Simulation summary

CrOCl, sheet by r²SCAN+rVV10 => magnetization M 1.00 μB/atom
NiAs-type CrTe in P63/mmc by LDA => magnetization M 1.65 μB/atom [measured: saturation moment per atom 1.25 μB (0 K)]
cobalt, (111) film, approximately 8 Å thick, with Ru on the outermost Co sites by PBE+rVV10L => magnetization M 0.70 μB/atom
Sr₂HfRuO₆ in I4/m by PBEsol => magnetization M 0.20 μB/atom
hcp terbium in P6₃/mmc by PBEsol (remark: not the ground state; doubtful: the run may have ended in a false, metastable or unconverged electronic or spin state) => magnetization M 7.05 μB/atom [measured: saturation moment per atom 9.34 μB (extrapolated to 0 K)]
L10 NiFe, (101) surface plane, thickness t = 12.3 Å by revPBE => magnetization M 1.67 μB/atom
NiPt in R-3m, (10-10) surface, 6.2 Å film by PBEsol => magnetization M 0.56 μB/atom
V₂CoNi₃Sn₂ in Pn3̄m by PBE => magnetization M 0.32 μB/atom
Cr₂Br₃Cl₃, sheet by PBEsol => magnetization M 0.75 μB/atom
chromium sulfide bromide in Pmmn, sheet, 2 layers thick by rev-vdW-DF2 => magnetization M 1.00 μB/atom
manganese disulfide in Fd3̄m, (001) surface plane, thickness t = 9.3 Å by PBEsol => magnetization M 0.88 μB/atom
MgZnNi₄O₈ in I4̄ by LDA (remark: doubtful) => magnetization M 0.27 μB/atom
NaCrSe2, (11-20) film, about 8 Å thick (on the ordered crystal's own axes), with Cu for the outermost Na by PBEsol+U => magnetization M 0.75 μB/atom
PdFe in R3̄m by PBEsol => magnetization M 1.64 μB/atom [measured: PdFe (disordered fcc, Fm-3m): saturation moment per atom 1.5 μB (298 K, atomically disordered)]
VRu₂IrO₈ in Pm by BLYP => magnetization M 0.04 μB/atom
CoFe in Cmmm, (100) surface plane, thickness t = 6.9 Å by WC => magnetization M 2.25 μB/atom